Within SOGGA, orthorhombic ZrTiTa2V4Ge4 [Pmm2, no. 25] (remark: doubtful: it includes the strain energy of another functional's geometry) is found to have a formation energy from the elements of -0.6 eV per atom.

rhombohedral thallium bismuth sulfide (TlBiS2) [R3m, no. 160] was studied in PET-OMat-S (machine-learned potential), where its formation energy from the elements equals -0.4 eV per atom.

Within PBEsol, Fe3Co3PdNi5 [Pmm2] is found to have a formation energy from the elements of 0.0 eV per atom.

orthorhombic Mn5Fe6Si [Immm, no. 71] was studied in BEEF-vdW (remark: doubtful: it includes the strain energy of another functional's geometry), where its formation energy from the elements equals 0.0 eV per atom.

trigonal LiScPb2O6 [P-31m, no. 162] was studied in LAK (remark: doubtful: it includes the strain energy of another functional's geometry), where its formation energy from the elements equals -1.8 eV per atom.

orthorhombic Pb3SnHg2Te6 [Cmmm, no. 65] was studied in MACE-MPA-0 (machine-learned potential), where its formation energy from the elements equals -0.3 eV per atom.

Within MACE-MPA-0 (machine-learned potential), tetragonal Nd2InNO3 [I4mm, no. 107] is found to have a formation energy from the elements of -2.2 eV per atom.

FeAu [R-3m] was studied in LDA (remark: doubtful: it includes the strain energy of another functional's geometry), where its formation energy from the elements equals 0.3 eV per atom.

Within RPA@PBEsol, tetragonal MnCo2Ni [P4/mmm, no. 123] (remark: not the ground state; doubtful: it includes the strain energy of another functional's geometry) is found to have a formation energy from the elements of 0.2 eV per atom.

Within PBEsol, monoclinic Ni2Ti3O8 [C2/m, no. 12] is found to have a formation energy from the elements of -2.3 eV per atom.

orthorhombic Hf3InC [Cmcm, no. 63] was studied in PBEsol, where its formation energy from the elements equals -0.6 eV per atom.

Y2MoCo2 [Immm] was studied in BEEF-vdW, where its formation energy from the elements equals -0.1 eV per atom.

Within r2SCAN, IrMo7 [Fm-3m] is found to have a formation energy from the elements of 0.2 eV per atom.

Within PBEsol, SrY2S3 [Immm] is found to have a formation energy from the elements of -2.1 eV per atom.

Within MACE-MPA-0 (machine-learned potential), rhombohedral ScRh4Ga3 [R-3m, no. 166] is found to have a formation energy from the elements of -0.9 eV per atom.

trigonal AuPd2NiSn2 [P3m1, no. 156] was studied in r2SCAN, where its formation energy from the elements equals -0.3 eV per atom.

tetragonal Mn2RuZnC [P4/mmm, no. 123] was studied in SCAN (remark: not the ground state; doubtful), where its formation energy from the elements equals -0.1 eV per atom.

trigonal Fe2Co3Ga [P-3m1, no. 164] was studied in r2SCAN (remark: doubtful: it includes the strain energy of another functional's geometry), where its formation energy from the elements equals -0.3 eV per atom.

monoclinic Hf3Zr2CrN6 [P2/m, no. 10] was studied in PET-OMat-S (machine-learned potential), where its formation energy from the elements equals -1.6 eV per atom.

Within LDA, monoclinic C28H32HgO9 [C2, no. 5] (remark: doubtful: it includes the strain energy of another functional's geometry) is found to have a formation energy from the elements of -0.4 eV per atom.

tetragonal Nb2Co2GaP [I-42d, no. 122] was studied in r2SCAN, where its formation energy from the elements equals -0.6 eV per atom.

delafossite copper indium oxide was studied in PBEsol, where its formation energy from the elements equals -1.2 eV per atom.

Within r2SCAN, trigonal lithium hexafluorogermanate (Li2GeF6) [P321, no. 150] is found to have a formation energy from the elements of -3.0 eV per atom.

Within AM05, cubic SrCr7O12 [Im-3, no. 204] (remark: doubtful: it includes the strain energy of another functional's geometry) is found to have a formation energy from the elements of -1.9 eV per atom.

LaMnAl [Imma] was studied in PBEsol, where its formation energy from the elements equals -0.1 eV per atom.

Within PET-MAD-S 1.6 (machine-learned potential), monoclinic Sn2HfF8 [C2/m, no. 12] (remark: doubtful: it includes the strain energy of another functional's geometry) is found to have a formation energy from the elements of -3.2 eV per atom.

Within r2SCAN, Ti2CrIr2CuGa2 [P-4m2] (remark: doubtful: it includes the strain energy of another functional's geometry) is found to have a formation energy from the elements of -0.6 eV per atom.

Within RPA@PBEsol, hexagonal HfNi7 [P-6m2, no. 187] (remark: doubtful: it includes the strain energy of another functional's geometry) is found to have a formation energy from the elements of -0.1 eV per atom.

Within MACE-MPA-0 (machine-learned potential), orthorhombic Fe2Ir5Si [Pbam, no. 55] (remark: not the ground state) is found to have a formation energy from the elements of -0.2 eV per atom.

tetragonal Zn2TiSe4 [I-42m, no. 121] was studied in LDA (remark: doubtful: it includes the strain energy of another functional's geometry), where its formation energy from the elements equals -0.7 eV per atom.

SnGeTe3 [P-31m] was studied in rev-vdW-DF2, where its formation energy from the elements equals -0.1 eV per atom.

C12H4F4I2O2 [P-1] was studied in r²SCAN+D3(BJ), where its formation energy from the elements equals -0.4 eV per atom.